PbCd2Te3 (Pmn21), Sn substituting for Pb, 1 in 4 | AK13 | calculated widest DOS gap near the Fermi level E<sub>F</sub> 2.091 eV | calculated HOMO-LUMO energy gap ΔE<sub>HL</sub> 2.091 eV
CaTiO<sub>3</sub> (No. 148), S<sub>O</sub>, 1-in-24 replacement | HISS | calculated widest DOS gap near the Fermi level E<sub>F</sub> 5.012 eV | calculated HOMO-LUMO energy gap ΔE<sub>HL</sub> 5.012 eV [observed: undoped CaTiO3 (Pnma): band gap = 3.4 eV]
W<sub>2</sub>SSe<sub>3</sub> (No. 44) | HSE06 | calculated widest DOS gap near the Fermi level E<sub>F</sub> 1.476 eV | calculated HOMO-LUMO energy gap ΔE<sub>HL</sub> 1.476 eV
beta-KP2SbSe6 (P21), neutral Se-on-Sb antisite, 40-atom cell | PBEsol+D3(BJ) | calculated widest DOS gap near the Fermi level E<sub>F</sub> 1.077 eV | calculated HOMO-LUMO energy gap ΔE<sub>HL</sub> 0.286 eV
Rb<sub>2</sub>Na<sub>2</sub>ThO<sub>4</sub> (No. 12), neutral H<sub>i</sub>, supercell of 27 atoms | HSE06 | calculated widest DOS gap near the Fermi level E<sub>F</sub> 2.901 eV | calculated HOMO-LUMO energy gap ΔE<sub>HL</sub> 0.000 eV
In<sub>3</sub>Al<sub>3</sub>P<sub>4</sub>Sb<sub>2</sub> (No. 1), neutral v<sub>P</sub> (site 3 of 4), supercell of 48 atoms | HSE06 | calculated widest DOS gap near the Fermi level E<sub>F</sub> 0.414 eV | calculated HOMO-LUMO energy gap ΔE<sub>HL</sub> 0.000 eV
In3Ga3Al2Sb8 (Cm), neutral F interstitial, 48-atom cell | HSE06 | calculated widest DOS gap near the Fermi level E<sub>F</sub> 0.420 eV | calculated HOMO-LUMO energy gap ΔE<sub>HL</sub> 0.000 eV
MgZn<sub>3</sub>Se<sub>4</sub> (No. 121), Hg<sub>Zn</sub> (site 1 of 2), 1-in-12 replacement | HISS | calculated widest DOS gap near the Fermi level E<sub>F</sub> 2.880 eV | calculated HOMO-LUMO energy gap ΔE<sub>HL</sub> 2.880 eV